Formula  Case  Functional  Remark  Centre energy of the second-lowest minority-spin V d band in the conduction band relative to E_v [eV]  Bottom of the second-lowest minority-channel V d state in the conduction band, referenced to the valence band top [eV]  Highest energy of the second-lowest minority-spin vanadium d level in the conduction band above the valence-band top [eV]  Fractional occupancy of the second-lowest V d-derived level in the conduction band, minority spin [%]  Percentage of the second-lowest minority-spin V d level in the conduction band localized on V [%]
V-doped β-Ga₂O₃ (C2/m, 4.17% of Ga sites substituted, 1.6×10²¹ cm⁻³)  neutral impurity under periodic boundary conditions, site surrounded by 6 O, site-symmetry group m (C_s), cell held at the undoped r2SCAN lattice, without spin-orbit coupling  LAK on r2SCAN geometries  not checked against measurements  6.15  5.53  7.49  0.0  59